## Al3PN2 (Cmc21), (110) surface, 15.1 Å film
PBE results
CBM depth below vacuum: 3.30 eV

## diamond cubic Si (Fd-3m), (001) surface, 16.3 Å film, hydrogen-capped
PBEsol results
CBM depth below vacuum: 4.03 eV

## rock-salt NaCl (No. 225), (001) surface, film thickness 5.6 Å
PBE results
CBM depth below vacuum: 1.72 eV
observed: NaCl (rock salt, Fm-3m): electron affinity = 0.5 eV (single crystal, from lowering of Na work function at Na colloids in NaCl, photoconductivity versus photoemission threshold)

## trigonal In<sub>2</sub>GaP<sub>3</sub> (No. 156), (11-20) surface, film thickness 6.1 Å
PBE+D3 results
CBM depth below vacuum: 4.62 eV

## tetragonal Sr<sub>2</sub>GaSbO<sub>6</sub> (No. 87), (100) surface, film thickness 11.0 Å
PBE0 results
CBM depth below vacuum: 4.09 eV

## Ga<sub>2</sub>TeSe, two-dimensional structure
PBEsol results
remark: doubtful
CBM depth below vacuum: 4.44 eV

## Sc3AlN4 (P21/m), (010) surface, 6.2 Å film
SCAN results
CBM depth below vacuum: 2.27 eV

## orthorhombic InGaP<sub>2</sub> (No. 31), (100) surface, film thickness 6.0 Å
LDA results
CBM depth below vacuum: 4.66 eV

## silicon(IV) oxide (SiO<sub>2</sub>), slab model of the (0001) surface, slab thickness of about 7 Å
PBE results
CBM depth below vacuum: 4.87 eV

## trigonal AlBN<sub>2</sub> (No. 156), (11-20) surface, film thickness 4.3 Å
WC results
CBM depth below vacuum: 3.09 eV

## Ga3P2As (P3m1), (11-20) surface, 3.9 Å film
PBEsol results
CBM depth below vacuum: 3.71 eV

## BiSbTe<sub>3</sub>, two-dimensional structure
PBEsol results
remark: doubtful
CBM depth below vacuum: 3.88 eV

## TlGaSSe, neutral selenium vacancy in a sheet, supercell of 36 atoms
PBE results
remark: doubtful
CBM depth below vacuum: 4.74 eV

## AlN, sheet
LDA results
CBM depth below vacuum: 2.64 eV

## ZrNBr (Pmmn), sheet, 3 layers
LDA results
CBM depth below vacuum: 4.88 eV

## delta-H<sub>4</sub>NBr, (110) surface, film thickness 5.6 Å
PBE+D3(BJ) results
CBM depth below vacuum: 1.89 eV

## orthorhombic strontium zirconium trioxide (SrZrO<sub>3</sub>) (No. 62), (001) surface, film thickness 8.6 Å
r2SCAN+rVV10 results
CBM depth below vacuum: 1.98 eV

## monoclinic Nb<sub>2</sub>AsP (No. 7), (010) surface, film thickness 14.3 Å
r2SCAN results
CBM depth below vacuum: 3.95 eV

## Cd5STe4 (R3m), (11-20) surface, 4.6 Å film
PBE results
CBM depth below vacuum: 3.56 eV

## InGaPAs (R3m), (11-20) surface, 6.2 Å film
LDA results
CBM depth below vacuum: 4.90 eV

## A-type scandium sesquioxide, (0001) surface, film thickness 11.1 Å
r2SCAN results
CBM depth below vacuum: 2.96 eV

## In<sub>2</sub>SeS, two-dimensional structure
r2SCAN+D4 results
remark: doubtful
CBM depth below vacuum: 4.53 eV

## rhombohedral Al<sub>2</sub>AsSb (No. 160), (11-20) surface, film thickness 18.7 Å
revTPSS results
CBM depth below vacuum: 4.39 eV

## wurtzite InN (P63mc), (10-10) surface, 15.5 Å film
r2SCAN results
CBM depth below vacuum: 4.93 eV
observed: InN (P63mc): electron affinity = 5.8 eV (approximate)